Simulation summary

compound & symmetry & system & method & remark & direct nonradiative multiphonon hole capture cross section at room temperature, initial charge state 0 [cm²] \\
\hline
monoclinic HfO$_2$ & P2$_1$/c & $\mathrm{H_{i}}$–$\mathrm{H_{i}}$ pair, net spin 1 μB at charge +1 and 0 μB at charge 0, in a metastable form at charge +1 & HISS + one-dimensional multiphonon theory with HSE06 coupling & one charge is never the lowest (negative U); one vibration describes it poorly; the host also self-traps holes; other routes probably dominate; such values missed their lab check badly, and real capture can be far faster & 9.3e-18 \\